Calculated properties

When V<sub>2</sub>SiO<sub>4</sub> (space group Fd-3m) (temperature: 600) is calculated with r2SCAN+U, the four-phonon scattering fraction for heat-carrying modes at 600 K from the Boltzmann transport equation with r2SCAN+U is 14.3 % and the phonon mean free path at 50% cumulative lattice thermal conductivity at 600 K (BTE, r2SCAN+U) is 34.9 nm.
When spinel Cr<sub>2</sub>MgO<sub>4</sub> (temperature: 600) is calculated with r2SCAN+U, the four-phonon scattering fraction for heat-carrying modes at 600 K from the Boltzmann transport equation with r2SCAN+U is 7.0 % and the phonon mean free path at 50% cumulative lattice thermal conductivity at 600 K (BTE, r2SCAN+U) is 88.4 nm.